With PBE0, of the electrons alone, at long wavelengths, we obtain for BaSrGaTaO6 (F-43m) a birefringence magnitude of 0.000 and a RI of 2.027.

Calculations on trigonal Mo2WO6 (P-31m, No. 162) (transition: Néel) with HSE06 fit to orders, Monte Carlo yield an antiferromagnetic ordering temperature T_N by HSE06 total-energy mapping of 1226 K.

With r2SCAN meta-GGA, we obtain for the (211) face of L12-ordered Au3Ag a workfunction of 4.86 eV.

With r2SCAN meta-GGA, we obtain for hexagonal lithium titanium disulfide (P6_3/mmc, No. 194) a ρ_calc of 3.09 g/cc and an energy of cohesion of 4.64 eV/atom.

Calculations on orthorhombic Bi2Sr2O7 (Imma, No. 74) (wavelength: 430, thickness: 400, diameter: 20, bias: 0.8, gap: HSE06, bands: semilocal) with HSE06, with r²SCAN's spin-orbit correction yield a computed photodiode band gap of 1.71 eV.

With r²SCAN+U, we obtain for monoclinic Au2CuO4 (P2_1/c, No. 14) a net magnetization of 0.00 μB per atom.

With r²SCAN+rVV10, we obtain for tetragonal NbTi14AlN16Br15Cl (P4mm, No. 99) a ρ_calc of 3.74 g/cc and an energy of cohesion of 5.28 eV/atom.

Calculations on tetragonal Fe2MoSi5 (P-4n2, No. 118) with r2SCAN meta-GGA yield a net magnetization of 0.00 μB per atom.